Computed values

Q: What does rev-vdW-DF2 give for the decomposition of surface-bound MoOI3 to surface-bound MoI3 and oxygen adatom on Mo(110) (remark: this method missed its lab check; further bonds break past the saddle)?
A: The activation barrier relative to the adsorbed reactant is 0.07 eV.

Q: What does RPBE//rev-vdW-DF2 give for the splitting of surface-bound SiBr2Cl into surface-bound SiBr2 and one chlorine adatom on the silicon/titanium-terminated (131) face of C54 TiSi2 (a-axis shortest, c-axis longest) (remark: a reactant or product has no intact minimum; further bonds break past the saddle)?
A: The activation barrier relative to the adsorbed reactant is 0.10 eV.

Task: estimate the RPBE//rev-vdW-DF2 result for the decomposition of surface-bound CHF2 to surface-bound CF2 and hydrogen adatom on Rh(111).
Answer: activation barrier relative to the adsorbed reactant 0.48 eV

Task: estimate the rev-vdW-DF2 result for the surface reaction CHCC(O)CHCCC_ads → CHCC(O)CHC_ads + C2_ads over Ir(211) (remark: this method missed its lab check).
Answer: activation barrier relative to the adsorbed reactant 1.14 eV

Q: What does optB88-vdW//rev-vdW-DF2 give for CH3N(C)CHC* → CH3NC* + CHC* on Al/Co-terminated CoAl(110) (remark: the same calculation in rev-vdW-DF2 missed its lab check; the program warned about an electronic state; a much lower path may exist)?
A: The activation barrier relative to the adsorbed reactant is 1.40 eV.

Task: estimate the optB88-vdW//rev-vdW-DF2 result for Ru(PF2)* → Ru* + PF2* on the Ru(0001) surface (remark: the same calculation in rev-vdW-DF2 missed its lab check; the saddle has no imaginary mode on a rigid slab).
Answer: activation barrier relative to the adsorbed reactant 0.41 eV

Q: What does optB88-vdW//rev-vdW-DF2 give for the CCCCC* → CCCC* + C* step on the tetragonal MoSi2(112) surface with Si termination (remark: the same calculation in rev-vdW-DF2 missed its lab check; the surface itself rearranges)?
A: The activation barrier relative to the adsorbed reactant is 1.85 eV.

Q: What does RPBE//rev-vdW-DF2 give for the elementary step WO2* + * → WO* + O* on tetragonal WSi2(112) with Si termination (remark: the surface itself rearranges)?
A: The activation barrier relative to the adsorbed reactant is 1.36 eV.